{"compound": "AlCl3", "system": "2D form, under an in-plane biaxial strain of +1%", "method": "DFT (PBEsol)", "strain energy [meV per atom]": 1.268, "average in-plane stress (tensile positive) [N/m]": 0.516}
{"compound": "WTiZnO6", "space_group": "Cm", "system": "under uniaxial strain of -1% in the [100] direction", "method": "DFT (LDA)", "strain energy [meV per atom]": 0.606, "longitudinal stress in uniaxial tension (+) or compression (−) [GPa]": -1.515}